According to DFT (PBEsol), orthorhombic intermetallic RuCo$_{4}$Ni (space group Amm2, #38) has a softest optical mode frequency at q = 0 (negative if unstable) of 130.8 cm-1. According to DFT-LDA, rhombohedral Hf$_{2}$PSe (space group R3m, #160) (remark: doubtful: it includes the strain energy of another functional's geometry) has an E$_{form}$ of -1.3 eV atom⁻¹. According to PBEsol+DMFT, the (11-20) surface plane of rhombohedral MnNiF$_{6}$ (manganese nickel fluoride) (space group R-3, #148) (film 12.4 angstroms in thickness) has a largest long-lived d-shell local moment in the paramagnetic state of 2.956 μB and a maximum instantaneous local moment of a d shell of 3.078 μB. At the DFT (PBEsol) level, a neutral Cd interstitial in TlCdSb (space group Pnma) (24-atom cell) shows a displacement d$_{max}$ of the most displaced host atom of 0.850 angstrom.